| Formula | System | Theory | Remark | Result |
|---|---|---|---|---|
| W native oxide, modeled as a-WO3 with 4.1 OH/nm² | reaction C5H13O3Si* + H2 → C5H14O3Si + H* at a full inhibitor layer of trimethoxy(propyl)silane (bound by Si(nPr)(OMe)3 + H* → SiC5H13O2* + CH4O; 2.0 per nm²), 1.46 nm² cell, gas at 10 Pa | transition-state theory on HSE06-D3(BJ)//r2SCAN+rVV10 | r2SCAN+rVV10 missed its lab check on layers' densities and losses; one patch of a glass that a learned potential made; the reference surface relaxed to a lower form | log10 k_r (reverse reaction, k_r in s⁻¹) at 250 °C 6.8; log10 of the desorption rate constant of the gaseous product in s⁻¹ at 250 °C 12.6; log10 γ (γ = reaction probability per collision) at 250 °C -22.5 |
| amorphous Ta2O5 with 4.7 OH/nm² | reaction MoCl5 → MoCl4* + Cl* at a full inhibitor layer of trimethoxy(propyl)silane (bound by Si(nPr)(OMe)3 + H* → SiC5H13O2* + CH4O; 1.6 per nm²), less one molecule per cell,, 1.27 nm² cell, gas at 10 Pa | transition-state theory on r2SCAN+rVV10 | not checked against measurements; from a constrained structure, not a true saddle; in the adsorbed product the ligand only bridges to the surface; no saddle was found; one patch of a glass that a learned potential made; the product can fall back, so it assumes a further step that takes 1 s; the slab has a lower form; with estimated vibrations | log10(net TOF / s⁻¹) at 250 °C, without competing reactions -1.2; log10(net TOF / s⁻¹) at 400 °C, without competing reactions -3.8; log10(net TOF / s⁻¹) at 550 °C, without competing reactions -5.5 |
| SiO2 (amorphous, Si-CH3 surface density 4.1/nm²) | reaction Hf(NEtMe)4 → Hf(NEtMe)3* + NEtMe* (opening one of the surface's Si-O bonds; Hf(NEtMe)4 = tetrakis(ethylmethylamido)hafnium), 1.45 nm² cell, gas at 10 Pa | transition-state theory on rev-vdW-DF2//r2SCAN+rVV10 | this method missed its lab check on sticking probabilities; a lower path may exist; may include the release of crowding strain; one patch of a glass that a learned potential made; the saddle covers only part of the step; the slab may have a lower form | Arrhenius E_a of the reaction from the adsorbed state at 250 °C 1.76 eV; decadic logarithm of the rate coefficient in s⁻¹ for reaction out of the adsorbed state at 250 °C -9.8; log10 k_r (reverse reaction, k_r in s⁻¹) at 250 °C -3.6; log10 γ (γ = reaction probability per collision) at 250 °C -22.6 |
| amorphous HfO2 with 6.7 OH per nm² | reaction O-[C3H9Si]* + ZrCl4 → O-ZrCl3* + [C3H9Si]Cl at a full inhibitor layer of (dimethylamino)trimethylsilane (bound by SiMe3(NMe2) + H* → SiC3H9* + C2H7N; 2.5 per nm²), 1.19 nm² cell, gas at 10 Pa | transition-state theory on rev-vdW-DF2//r2SCAN+rVV10 | not checked against measurements; one patch of a glass that a learned potential made; with estimated vibrations | decadic logarithm of the rate coefficient in s⁻¹ for reaction out of the adsorbed state at 250 °C 2.8 |
| amorphous MoO3 with 4.1 × 10¹⁴ OH/cm² (model of Mo native oxide) | reaction O-[C6H11]* + Hf(NMe2)4 → O-Hf(NMe2)3* + [C6H11]NMe2 (Hf(NMe2)4 = tetrakis(dimethylamido)hafnium) at a full inhibitor layer of 3-hexyne (bound by hexyne + H* → C6H11*; 2.7 per nm²), 1.46 nm² cell, gas at 10 Pa | transition-state theory on r2SCAN+rVV10 | not checked against measurements; a higher saddle may lie on the way; a structure isn't fully relaxed; from a constrained structure, not a true saddle; its electronic state is in doubt; one patch of a glass that a learned potential made; other bonds change too; the true top may be higher; with estimated vibrations | log10(net TOF / s⁻¹) at 150 °C, without competing reactions 4.1; log10(net TOF / s⁻¹) at 250 °C, without competing reactions 4.1; log10(net TOF / s⁻¹) at 350 °C, without competing reactions 4.0 |
| (0001) surface of wurtzite CoO bearing 5.7 bridging OH groups per square nanometre, representing cobalt native oxide | reaction Ru(cymene)(chd) → C16H21Ru* + H* (by C-H scission, and then H2O leaves to the gas, taking the surface's OH with it; Ru(cymene)(chd) = (1,3-cyclohexadiene)(p-cymene)ruthenium), 1.40 nm² cell | optB88-vdW//r2SCAN+rVV10 | r2SCAN+rVV10 missed its lab check on barriers; a lower path may exist; this method nearly closes the oxide's gap | activation energy E_a referenced to the adsorbed state 1.32 eV; ΔE‡ relative to the separated reactants 0.01 eV |
| amorphous Al2O3 with 7.2 OH/nm² | reaction MoCl5 → MoCl4* + Cl* at a full inhibitor layer of (dimethylamino)dimethyl(3,3,3-trifluoropropyl)silane (bound by SiMe2(C2H4CF3)(NMe2) + H* → SiC5H10F3* + C2H7N; 1.8 per nm²), 1.11 nm² cell | optB88-vdW//r2SCAN+rVV10 | not checked against measurements; an unconfirmed saddle; one patch of a glass that a learned potential made; other bonds change too; the slab has a lower form | ΔE‡ relative to the separated reactants 0.01 eV; activation energy E_a referenced to the adsorbed state 0.88 eV; inhibitor-induced shift in transition-state energy (inhibited minus uninhibited surface, each at its best site) 1.59 eV |
| bare Cu(111) surface | bis(hexafluoroacetylacetonato)copper adsorbed on a full inhibitor layer of butanethiol (bound by BuSH → C4H9S* + ½ H2; 6.1 per nm²), 1.48 nm² cell, gas at 10 Pa | transition-state theory on optB88-vdW//r2SCAN+rVV10 | not checked against measurements; with estimated vibrations | log10 of the fractional coverage of physisorbed or chemisorbed intact molecules in equilibrium with the gas at 250 °C, not counting reactions -1.4 |
| bare W(110) surface | reaction Hf(NMe2)4 → C8H23HfN4* + H* (by C-H scission; Hf(NMe2)4 = tetrakis(dimethylamido)hafnium) at a full inhibitor layer of phenol (bound by phenol → C6H5O* + ½ H2; 2.7 per nm²), 1.48 nm² cell | r2SCAN+rVV10 | not checked against measurements; a product has no bond to the surface, and might desorb | ΔE_rxn (separated reactants → adsorbed products) -0.24 eV |
| Si(100)-(2×1) surface with one OH and one H per dimer and all OH groups aligned on one side of the row | reaction O-H* + RuCp2 → O-Ru(C5H5)* + CpH (RuCp2 = bis(cyclopentadienyl)ruthenium), 1.18 nm² cell, gas at 10 Pa | transition-state theory on r2SCAN+rVV10 | this method missed its lab check on sticking probabilities; an upper limit; with estimated vibrations | log10(net TOF / s⁻¹) at 150 °C, without competing reactions -16.9; log10(net TOF / s⁻¹) at 250 °C, without competing reactions -13.0; log10(net TOF / s⁻¹) at 350 °C, without competing reactions -10.8; log10(net TOF / s⁻¹) at 450 °C, without competing reactions -9.2 |
| TiN(111), with a full layer of O in the places of the next N, and H on one O in three, carrying the product of O-H* + Ru(tmm)(CO)3 → O-Ru(CO)3(tmm·H)* | reaction Ru(CO)3(tmm·H)* + H2 → RuH(CO)3(tmm·H)* + H* (with that H on an atom that held the fragment), 0.93 nm² cell | optB88-vdW//r2SCAN+rVV10 | not checked against measurements; from a constrained structure, not a true saddle; the precursor's own reaction is doubtful; the reference surface relaxed to a lower form | activation energy E_a referenced to the adsorbed state 0.68 eV; ΔE‡ relative to the separated reactants 0.54 eV |
| O-precovered Mo(110) (θ = 0.5 ML, threefold hollows, 2×1 structure) | MoCl5 adsorbed on a full inhibitor layer of aniline (bound by aniline → C6H6N* + ½ H2; 3.9 per nm²), less one molecule per cell,, 1.82 nm² cell | optB88-vdW//r2SCAN+rVV10 | not checked against measurements; the adsorbed precursor is ionized, so this holds only at about one per cell | energy change on adsorption of the intact molecule (negative if bound) -1.32 eV |